Simulation summary

| formula | case | theory | remark | result |
|---|---|---|---|---|
| CHCNC(ads) → CHC(ads) + CN(ads) on Ru(10-15) | - | r²SCAN+rVV10//rev-vdW-DF2 | the same calculation in rev-vdW-DF2 missed its lab check | Ea from the adsorbed reactant 0.64 eV |
| the reaction CHCC* → CH* + C2* on Si-terminated TaSi2(10-12) | - | RPBE//rev-vdW-DF2 | the surface itself rearranges | Ea from the adsorbed reactant 1.45 eV |
| SiF3I* → SiF3* + I* on the Si-terminated tetragonal MoSi2(112) surface | - | RPBE//rev-vdW-DF2 | the reactant is unbound in this method, so this means little | Ea from the adsorbed reactant 0.47 eV |
| NiO(CH2CHCH2)(ads) → NiO(ads) + CH2CHCH2(ads) on Ni(111) | - | RPBE//rev-vdW-DF2 | - | Ea from the adsorbed reactant 0.79 eV |
| *Al(C2H5)Cl2 → *Al(C2H5)Cl + *Cl on the Al/Co-terminated CoAl(110) facet | - | RPBE//rev-vdW-DF2 | the saddle is mainly another motion than the bond's breaking | Ea from the adsorbed reactant 0.02 eV; Ea,app (from the gas-phase reactant) -0.73 eV |
| surface reaction Ir(cyclo[C(CHCH3)CHCHCHCH])_ads → Ir_ads + cyclo[C(CHCH3)CHCHCHCH]_ads on Ir(111) | - | RPBE//rev-vdW-DF2 | - | Ea from the adsorbed reactant 1.71 eV |
| *CH3NCCH2 → *CH3NCCH + *H on RuAl(100) (Al-terminated) | - | r²SCAN+rVV10//rev-vdW-DF2 | the same calculation in rev-vdW-DF2 missed its lab check | Ea from the adsorbed reactant 1.38 eV; Ea,app (from the gas-phase reactant) -1.10 eV |
| dissociation of adsorbed BBB into adsorbed B2 and B on Mo(321) | - | rev-vdW-DF2 | this method missed its lab check | Ea from the adsorbed reactant 1.23 eV |
| dissociation of adsorbed Al(CH3)2F into adsorbed Al(CH3)F and CH3 on the Al-terminated Al3Ti(110) surface | - | optB88-vdW//rev-vdW-DF2 | the same calculation in rev-vdW-DF2 missed its lab check | Ea from the adsorbed reactant 0.03 eV; Ea,app (from the gas-phase reactant) -1.29 eV |
| dissociation of adsorbed CH3CH(CH)NC(CH3)NCH(CH)CH3 into adsorbed CH3CH(C)NC(CH3)NCH(CH)CH3 and H on Co(0001) | - | r²SCAN+rVV10//rev-vdW-DF2 | the same calculation in rev-vdW-DF2 missed its lab check; its magnetic state may differ from rev-vdW-DF2's | Ea from the adsorbed reactant 0.93 eV |
| reaction Cu(CH3N(CH3)CH2C(CH3)O)(dmap)* → Cu(dmap)* + CH3N(CH3)CH2C(CH3)O* on Al-terminated θ-CuAl2(001) | dmap: 1-dimethylamino-2-propoxide | r²SCAN+rVV10//rev-vdW-DF2 | the same calculation in rev-vdW-DF2 missed its lab check; a bond is so stretched that an adsorbate may be little more than its pieces; an earlier saddle may be higher | Ea from the adsorbed reactant 0.29 eV |
| the reaction N(CH3)2* → CH3NCH2* + H* on Al/Sc-terminated Al3Sc(111) | - | rev-vdW-DF2 | this method missed its lab check | Ea from the adsorbed reactant 0.77 eV |
| reaction Ti(N(CH3)2)Cl2* → Ti(N(CH3)2)Cl* + Cl* on Si-terminated C54-TiSi2(111) | - | r²SCAN+rVV10//rev-vdW-DF2 | the same calculation in rev-vdW-DF2 missed its lab check | Ea from the adsorbed reactant 0.50 eV |
| dissociation of adsorbed CCHCHCHC into adsorbed CCHCHCC and H on Cu(111) | - | RPBE//rev-vdW-DF2 | a much lower path may exist | Ea from the adsorbed reactant 1.92 eV |
| elementary step *SiCl2F → *SiClF + *Cl on the Ni/Si-terminated (010) facet of NiSi in the cell setting with b < a < c | - | rev-vdW-DF2 | this method missed its lab check | Ea from the adsorbed reactant 0.06 eV |
| transfer of one chlorine atom from AlCl3* to the surface, leaving AlCl2*, on Al/Ni-terminated NiAl(110) at an initial coverage of 12.8 Al* per nm² | surface cell area 0.94 nm² | RPBE//rev-vdW-DF2 | the barrier may be too high, as the path starts above the reactants' lowest state; the surface itself rearranges | Ea from the adsorbed reactant 0.56 eV; Ea,app (from the gas-phase reactant) -0.40 eV; difference in gas-referenced transition-state energy between the covered and clean surfaces (covered − clean) -0.08 eV |
| the reaction AlH2(acac)* → AlH(acac)* + H* on Al/Rh-terminated RhAl(110) | acac: acetylacetonate | RPBE//rev-vdW-DF2 | - | Ea from the adsorbed reactant 0.11 eV; Ea,app (from the gas-phase reactant) -2.19 eV |
| the reaction Pt(MeCp)* → Pt* + (MeCp)* on Si-terminated PtSi(011) (axes b < a < c) | - | r²SCAN+rVV10//rev-vdW-DF2 | the same calculation in rev-vdW-DF2 missed its lab check; the saddle is mainly another motion than the bond's breaking | Ea from the adsorbed reactant 0.62 eV |
| the reaction Ti(HCl)NCl* → TiNCl* + HCl* on N/Ti-terminated TiN(100) | - | rev-vdW-DF2 | this method missed its lab check; freeing the products takes more than this barrier; a reactant or product has no intact minimum | Ea from the adsorbed reactant 0.17 eV |
| the reaction Rh(C2H4)* → Rh* + C2H4* on Rh(111) | - | rev-vdW-DF2 | this method missed its lab check | Ea from the adsorbed reactant 0.52 eV |
| *CHNH → *HCN + *H on Mo5Si3(110) (Si-terminated) | - | r²SCAN+rVV10//rev-vdW-DF2 | the same calculation in rev-vdW-DF2 missed its lab check | Ea from the adsorbed reactant 1.43 eV |
| reaction CoCp(CO)2* → Co(cyclo[CCHCHCHCH])(CO)2* + H* on Co/Si-terminated CoSi(100) | - | r²SCAN+rVV10//rev-vdW-DF2 | the same calculation in rev-vdW-DF2 missed its lab check; the slab's lower magnetic state isn't used | Ea from the adsorbed reactant 0.07 eV; Ea,app (from the gas-phase reactant) -2.43 eV |
| the reaction Ru(Me-amd)2* → Ru(Me-amd)* + Me-amd* on Ru/Si-terminated CsCl-type RuSi(110) | Me-amd: N,N'-dimethylacetamidinate | rev-vdW-DF2 | this method missed its lab check; the barrier may be far too high, as the path may not begin at the reactant's lowest pose | Ea from the adsorbed reactant 1.12 eV |
| dissociation of adsorbed AlH(CH3)2I into adsorbed AlH(CH3)I and CH3 on the Al-terminated Al3Ta(110) surface | - | rev-vdW-DF2 | this method missed its lab check | Ea from the adsorbed reactant 0.67 eV |
| reaction Mo((CH3)3CN)2(N(CH3)2)(NH3)* → Mo((CH3)3CN)2(NH3)* + N(CH3)2* on Mo/N-terminated β-Mo2N(001) | - | rev-vdW-DF2 | this method missed its lab check; the program warned about an electronic state; the barrier may be too low, as DFT didn't follow the whole path | Ea from the adsorbed reactant 0.94 eV |
| the reaction SiBr2I* → SiBrI* + Br* on Si-terminated TiSi(210) (axes b < c < a) | - | optB88-vdW//rev-vdW-DF2 | the same calculation in rev-vdW-DF2 missed its lab check; the saddle is mainly another motion than the bond's breaking | Ea from the adsorbed reactant 0.05 eV |
| H2O* -> OH* + H* on IrSi(011) with Si termination, in the b < a < c setting | - | optB88-vdW//rev-vdW-DF2 | the same calculation in rev-vdW-DF2 missed its lab check | Ea from the adsorbed reactant 0.25 eV; Ea,app (from the gas-phase reactant) -0.43 eV |
| reaction cyclo[C(CH3)CH2CH2CHCH]* → MeCpH* + H* on Sc/Si-terminated ScSi(010) (axes c < a < b) | MeCpH: 1-methylcyclopentadiene | optB88-vdW//rev-vdW-DF2 | the same calculation in rev-vdW-DF2 missed its lab check; the program warned about an electronic state; the barrier may be too low, as DFT didn't follow the whole path | Ea from the adsorbed reactant 0.82 eV |
| CCCC* → CCC* + C* on Si-terminated tetragonal WSi2(112) | - | rev-vdW-DF2 | this method missed its lab check; the surface itself rearranges; the barrier may be too low, as DFT didn't follow the whole path; the barrier may be far too high, as the path may not begin at the reactant's lowest pose | Ea from the adsorbed reactant 1.62 eV |